Task: estimate the rev-vdW-DF2 result for CH2OH on CsCl-type RuSi(110) terminated by both Ru and Si (remark: this method missed its lab check).
Answer: formation energy (against CH4(g), H2O(g) and H2(g)) 1.33 eV

Q: What does transition-state theory on r²SCAN+rVV10 give for the reaction Ge-O + HF → Ge-F + H-O of one molecule with one Ge-O bond in amorphous GeO2 (at one 1.76 Å bond picked for a low transition state, with the attacked Ge bonded to 4 O, and the leaving O to 2 Ge at an angle of 110° to the bond) (remark: not checked against measurements; a learned potential made the glass; other bonds change too; the attacked bond doesn't fully break; no tunnelling or back reaction)?
A: The log10 of the prefactor in s⁻¹ (including the zero-point term, 25 °C) is 14.0, the log10 of the rate constant in s⁻¹ (once the molecule is beside the bond, 400 °C) is 8.7, the log10 of the rate per bond in s⁻¹ (in equilibrium with the gas at 1 bar, 400 °C) is 6.2, the log10 of the prefactor in s⁻¹ (including the zero-point term, 400 °C) is 13.4, the log10 of the rate constant in s⁻¹ (once the molecule is beside the bond, 900 °C) is 10.6 and the log10 of the rate per bond in s⁻¹ (in equilibrium with the gas at 1 bar, 900 °C) is 6.0.

Q: What does PBEsol give for an isolated Ir adatom on Mo(110) under 1.5% biaxial tensile strain (remark: the same calculation in r2SCAN+rVV10 missed its lab check on metal adatoms)?
A: The adsorption energy from the free atom (negative if bound) is -8.195 eV.

Q: What does DD-r²SCAN give for interstitial Ir in α-quartz SiO2 (P3221) (net spin 1 μB at charge 0 and 0 μB at charge -1) (remark: such values missed their lab check)?
A: The relaxation energy (charge 0, from the geometry of charge -1) is 1.35 eV, the Huang Rhys factor (charge 0, from the geometry of charge -1) is 58, the effective phonon energy (charge 0, along the 0/-1 configuration coordinate) is 18 meV, the relaxation energy (charge -1, from the geometry of charge 0) is 1.32 eV, the Huang Rhys factor (charge -1, from the geometry of charge 0) is 49 and the effective phonon energy (charge -1, along the 0/-1 configuration coordinate) is 21 meV.